Calculated properties

Q: What does r2SCAN meta-GGA give for ScZr₂Pt (Immm, #71)?
A: The minimum Zr–Pt interatomic distance is 2.86 Å and the minimum Sc–Pt interatomic distance is 2.93 Å.

Task: estimate the r2SCAN meta-GGA result for PtAuZn2 (Pmm2).
Answer: minimum Pt–Zn interatomic distance 2.68 Å and minimum Au–Zn interatomic distance 2.70 Å